Calculated properties

Formula  System  Method  Remark  Result
initially bare (100) surface of ZrN after replacing 2.4 N per nm² with 3 Cl each  reaction N(surface) + 3 HCl(g) → 3 Cl(surface) + NH3(g), in-plane supercell area: 0.84 nm2  r2SCAN+rVV10  not checked against measurements  average reaction energy from zero to this coverage -4.45 eV; mean energy of reaction for raising the coverage from 1.2 per nm² to this value -3.99 eV
Rh(111) surface carrying 5.4 adsorbed iodine atoms per nm², with no termination before adsorption  reaction I(g) → I(surface), in-plane supercell area: 0.75 nm2  rev-vdW-DF2//r2SCAN+rVV10  r2SCAN+rVV10 missed its lab check; r2SCAN+rVV10's magnetism here may be an artefact  average reaction energy from zero to this coverage -3.28 eV
Si(100)-(2×1):Br (one Br on each dimer atom) with 0.8 Br per nm² replaced by F  reaction Br(surface) + 1/2 F2(g) → F(surface) + 1/2 Br2(g), in-plane supercell area: 1.18 nm2  HSE06//r2SCAN+rVV10  r2SCAN+rVV10 missed its lab check on metals  average reaction energy from zero to this coverage -2.60 eV
Ir(100) surface carrying 20.4 adsorbed fluorine atoms per nm², with no termination before adsorption  reaction HF(g) → F(surface) + 1/2 H2(g), in-plane supercell area: 1.18 nm2  RPBE//r2SCAN+rVV10  r2SCAN+rVV10 missed its lab check; a rebuilt layer, which a real surface needn't reach  average reaction energy from zero to this coverage 0.77 eV
Mo(100) surface carrying 7.6 adsorbed hydrogen atoms per nm², with no termination before adsorption  reaction 1/2 H2(g) → H(surface), in-plane supercell area: 0.79 nm2  rev-vdW-DF2//r2SCAN+rVV10  r2SCAN+rVV10 missed its lab check; r2SCAN+rVV10's magnetism here may be an artefact  average reaction energy from zero to this coverage -0.65 eV; mean energy of reaction for raising the coverage from 5.1 per nm² to this value -0.64 eV
Au(100) surface carrying 23.8 adsorbed hydrogen atoms per nm², with no termination before adsorption  reaction 1/2 H2(g) → H(surface), in-plane supercell area: 1.34 nm2  rev-vdW-DF2//r2SCAN+rVV10  r2SCAN+rVV10 missed its lab check; a rebuilt layer, which a real surface needn't reach  average reaction energy from zero to this coverage 0.30 eV; mean energy of reaction for raising the coverage from 17.8 per nm² to this value 0.50 eV
rearranged bare C54-TiSi2(001) carrying 3.8 adsorbed I per nm²  reaction I(g) → I(surface), in-plane supercell area: 1.57 nm2  rev-vdW-DF2//r2SCAN+rVV10  not checked against measurements; a rebuilt layer, which a real surface needn't reach; r2SCAN+rVV10's magnetism here may be an artefact  average reaction energy from zero to this coverage -3.10 eV
diamond(111), with one H on each top C atom, after adsorbing 2.3 H per nm²  reaction 1/2 H2(g) → H(surface), 0.88 nm² cell  HSE06//r2SCAN+rVV10  r2SCAN+rVV10 missed its lab check on metals; a rebuilt layer, which a real surface needn't reach  average reaction energy from zero to this coverage 1.14 eV
amorphous Al2O3 with 5.4 oxygen atoms per nm² of its clean surface exchanged for bromine at 2 Br per O  reaction O(surface) + 2 HBr(g) → 2 Br(surface) + H2O(g), in-plane supercell area: 1.11 nm2  rev-vdW-DF2//r2SCAN+rVV10  not checked against measurements; a rebuilt layer, which a real surface needn't reach; one patch of a glass that a learned potential made; the slab may be too thin  average reaction energy from zero to this coverage -0.65 eV; mean energy of reaction for raising the coverage from 2.7 per nm² to this value -0.01 eV
originally bare (010) face of alpha-MoO3 with 1.5 oxygen atoms removed per square nanometer and 2 Cl put in place of each  reaction O(surface) + Cl2(g) → 2 Cl(surface) + 1/2 O2(g), in-plane supercell area: 1.29 nm2  RPBE//r2SCAN+rVV10  not checked against measurements; a rebuilt layer, which a real surface needn't reach; the slab may be too thin  average reaction energy from zero to this coverage 1.42 eV
hexagonal La2O3(0001) with 0.8 HF nm⁻² adsorbed on the initially clean surface  reaction HF(g) → HF(surface, split or whole), in-plane supercell area: 1.20 nm2  HSE06//r2SCAN+rVV10  not checked against measurements; a rebuilt layer, which a real surface needn't reach  average reaction energy from zero to this coverage -1.58 eV
NH2/H-terminated GaN(10-10) (NH2 on every top Ga, H on every top N) with 8.1 HCl nm⁻² adsorbed  reaction HCl(g) → HCl(surface, split or whole), in-plane supercell area: 0.99 nm2  RPBE//r2SCAN+rVV10  not checked against measurements  average reaction energy from zero to this coverage -1.06 eV; mean energy of reaction for raising the coverage from 6.1 per nm² to this value -1.54 eV